Computed values

single Pd atom adsorbed on Au(100); GGA-PBEsol (remark: the same calculation in r2SCAN+rVV10 missed its lab check on barriers); lowest hopping diffusion barrier: 1.003 eV; energy barrier for the exchange mechanism with a surface atom: 0.418 eV
a single Pb adatom on monolayer 1T-PtSe2; GGA-PBEsol (remark: the same calculation in r2SCAN+rVV10 missed its lab check on barriers); lowest hopping diffusion barrier: 0.154 eV
single Mg atom adsorbed on TiN(111) with a monolayer of NH in the positions the next N layer would occupy; r2SCAN+rVV10 (remark: this method missed its lab check on barriers; an idealized termination); lowest hopping diffusion barrier: 0.605 eV
adsorbed Mo monomer on compressively strained Ag(111) (3%, biaxial); RPBE (remark: not checked against measurements); lowest hopping diffusion barrier: 0.017 eV